- KLaSn2O6 (P4/mmm): MACE-MPA-0 (machine-learned potential) isotropic shear modulus μ (Hill approximation) 82.00 GPa, polycrystalline Young's modulus (Hill) 207.6 GPa, Poisson's ratio (Voigt–Reuss–Hill average) 0.266, longitudinal sound velocity v$_{l}$ (polycrystalline) 6.464 km/s, polycrystalline transverse sound velocity 3.652 km/s, θ$_{D}$ from the mean sound velocity 504.0 K
- B$_{2}$InMn$_{2}$ (Cmmm), +3.6% shear deformation between [001] and [100]: PBEsol mean nearest-neighbor separation 2.048 Å, shortest In–X distance (X in the first shell) 2.619 Å, d$_{max}$ from In to its first coordination shell 2.879 Å
- bct Sn (I4/mmm): PBEsol+SOC D(E) averaged from about 0.2 eV below to about 0.2 eV above E$_{F}$ 0.540 states/eV per atom, average Fermi velocity 14.94 10⁵ m/s
- Nb5N6 (P63/mcm), -2.4% biaxial strain in the (10-10) plane: MACE-MPA-0 (machine-learned potential) strain energy E$_{s}$ 21.84 meV atom⁻¹, average in-plane stress (tensile positive) -13.31 GPa
- beta′-NbRu, at 3 gigapascals: PBEsol ΔV/V -1.119 %
- BiCl$_{2}$LiS (Cmcm): PBE+D3(BJ) average volume per atom 21.3 Å^3/atom
- manganese chromite (I4$_{1}$md): WC total magnetic moment per atom 0.00 μ_B/atom [expt.: MnCr2O4 (spinel, Fd-3m): saturation moment per atom = 0.166 μB]
- LaLuMgO$_{4}$ (I4mm): PBE electron effective mass m* 0.57 mₑ